Computed values

crystal, symmetry, case, method, remark, result
fluorite-type Sn2Pt, "Fm-3m, #225", -, r2SCAN+rVV10, -, electronic DOS in a window of about ±0.4 eV centered on the Fermi energy 0.336 states/eV per atom
ordered Hg0.5Zn0.5S, -, "slab cut parallel to the (110) plane, thickness: approx. 8 Å, indexing: ordered cell", N12-SX, -, ionization energy 6.29 eV
triclinic Y6S3Te2Se4, "P1, #1", -, r2SCAN+D3(BJ), -, "direction-averaged hole mass mh (harmonic mean) 1.002 m₀; energy of mixing ΔE_mix (reference states: Y2SSe2 and Y2STe2, both in space group R3m) 13.45 meV/atom"
orthorhombic Pd-In compound Pd13In3, "Amm2, #38", -, GAM, -, electronic DOS in a window of about ±0.4 eV centered on the Fermi energy 0.783 states/eV per atom
rhombohedral ordered Cd0.5Zn0.5Se, "R3m, #160", "neutral Zn vacancy (site 2 of 2), 32-atom supercell, elemental reference states", GGA-PBEsol, -, ΔEf 3.09 eV
Tl3WO3F3, R3, -, r²SCAN, -, unit-cell edge length a 6.502 Å; c-axis length 15.10 Å; density 8.126 g/cm3; mean nearest-neighbour (NN) spacing 2.170 Å; average distance between Tl and its 6 nearest neighbours 2.818 Å
Cu-Al compound Cu4Al, -, "slab cut parallel to the (110) plane, around 12 Å thick, {210} surface in the parent cubic setting, substitutional Pt on the outermost Cu sites", HSE, -, computed band gap 0.00 eV
rhombohedral AlGa2BAs4, "R3m, #160", "(11-20)-oriented surface, 5.8-Å-thick slab", GGA-PBEsol, -, surface energy γ 0.60 J/m^2
tetragonal Cr-Zn compound CrZn6, "I4/mmm, #139", "In incorporated on the Zn sublattice (site 1 of 2), substitution level 1/24", PBEsol+DMFT, -, largest long-lived d-shell local moment in the paramagnetic state 0.877 μB; largest instantaneous d-shell moment m_inst 2.200 μB
δ-molybdenum mononitride, "P63mc, #186", "Li incorporated on the Mo sublattice (site 1 of 2), substitution level 1/16", DFT-LDA, doubtful: it includes the strain energy of another functional's geometry, ΔE_sub -0.36 eV
orthorhombic Ga2Zn3Ge3N8, "Cmm2, #35", "In incorporated on the Ga sublattice (site 1 of 2), substitution level 1/4", r²SCAN, -, electronic DOS in a window of about ±0.4 eV centered on the Fermi energy 0.054 states/eV per atom
HfGeS, P4/nmm, "(100) surface, 7.2 Å film", PET-OMAD-S (machine-learned potential), -, surface energy γ 1.28 J/m^2
cubic Mg2VO4 (magnesium vanadium oxide), "Fd-3m, #227", "Cl incorporated on the O sublattice, substitution level 1/16", HSE, -, electronic DOS in a window of about ±0.4 eV centered on the Fermi energy 0.001 states/eV per atom; total magnetization of the cell 5 μB; largest local magnetic moment (spin contribution) 1.529 μB
monoclinic TaIrO4 (tantalum iridium oxide), "C2/m, #12", "(100)-oriented surface, 17.8-Å-thick slab", DFT-LDA, -, electron affinity χ 5.95 eV
tetragonal Ni-In-Al compound Ni3InAl2, "P4/mmm, #123", "(110)-oriented surface, 4.1-Å-thick slab", GGA-PBEsol, -, surface energy γ 1.60 J/m^2
ZrAu2Al, P63/mmc, -, PET-OMat-S (machine-learned potential), -, G_Hill 43.86 GPa; Young's modulus (Voigt–Reuss–Hill average) 118.5 GPa; elastic stiffness c11 183.8 GPa; elastic stiffness c12 112.9 GPa; elastic stiffness c13 98.74 GPa; elastic stiffness c33 205.7 GPa